Task: estimate the PBE result for orthorhombic ordered Sn$_{0.5}$Ge$_{0.5}$N [Ima2, No. 46] (under biaxial strain of -1% in the (001) plane).
Answer: d$_{max}$ from Ge to its first coordination shell 1.913 Å and relative change in the (001) interplanar spacing 0.407 %

Q: What does PBE give for orthorhombic ordered Sn$_{0.3}$Ge$_{0.3}$Si$_{0.4}$ [Imm2, No. 44] (under biaxial strain of +1.5% in the (001) plane)?
A: The d$_{max}$ from Ge to its first coordination shell is 2.653 Å and the relative change in the (001) interplanar spacing is -1.237 %.